First-principles data

1. Al on Si's site with added H near the interface of nitrided SiO2 on 4H-SiC(11-20), 2.1 Å on the 4H-SiC side of interface 1: HISS (remark: one site in one model; a metastable level in HSE06; the passivant doesn't stay bonded at the defect; its depth differs with its charge; the same calculation in HSE06 missed its lab check) trap energy ET − EV for the -1/-2 transition, with EV of 4H-SiC 2.67 eV